Simulation summary

KPaO2Se in P4mm
functional: r2SCAN
energy separation between the two highest valence bands: 0.00 eV

Cs2(HTe)(SeH) in Pm
functional: r²SCAN+rVV10
energy separation between the two highest valence bands: 0.00 eV

Rb3PmSb2Te6 in C2/m
functional: r²SCAN+rVV10
energy separation between the two highest valence bands: 0.15 eV

Cs2RbCd2Br7 in I4/mmm
functional: r²SCAN+rVV10
energy separation between the two highest valence bands: 0.00 eV

SrLaAgS3 in Cmcm
functional: r²SCAN+rVV10
energy separation between the two highest valence bands: 0.00 eV

BaSrGa4O8 in Imm2
functional: r2SCAN
energy separation between the two highest valence bands: 0.00 eV

Fr3(B12H12)Br in R-3m
functional: r2SCAN
energy separation between the two highest valence bands: 0.00 eV

LiSrBiS3 in P21/m
functional: r2SCAN
energy separation between the two highest valence bands: 0.21 eV